[LAK on r²SCAN geometries] amorphous InGaZnO4 (cooled at 270 K/ps), In atom (bonded to 6 O; 3.56 Å from the defect) at interstitial H (charge -1; as H on metal; nearest metals Zn at 1.7 Å, In at 1.8 Å, Zn at 2.9 Å, Ga at 3.2 Å and In at 3.4 Å) (remark: such values missed their lab check, which had only other elements; a learned potential made the glass; usually not the lowest form at this charge; includes a lasting rearrangement of the glass; the sign means little, as η is near 1): C_Q (e²qQ/h) of ¹¹⁵In = -178 MHz